Formula  Symmetry  System  Theory  Remark  Density of states within about 0.4 eV of the Fermi energy [states/eV per atom]
tetragonal RhRuBa$_{2}$Ge$_{2}$  P$\bar{4}$m2, #115  Pt$_{\mathrm{Rh}}$ center, site fraction 1/4  HSE06  doubtful: it relaxed to a cell whose proportions differ from the given one's by over 8%  0.538